r2SCAN+rVV10 run on amorphous SiOC (9 at.% C, no H, modeled as Si42C10O64), reaction Si-C + H2S → Si-SH + H-C of one molecule with one Si-C bond, at one 2.05 Å bond picked for a low transition state, with the attacked Si bonded to 2 O and 2 C, and the leaving C to 4 Si at angles of 100°, 101° and 113° to the bond, with the molecule beside it, before it reacts (remark: the glass is a bond-switching model) finished: r(Si_attacked–C_leaving) = 2.05 Å, Si–S distance (attacked atom to the molecule's S) = 4.38 Å, distance between the S of the molecule and the transferred H = 1.34 Å, distance between the leaving-group carbon and the transferring hydrogen = 5.59 Å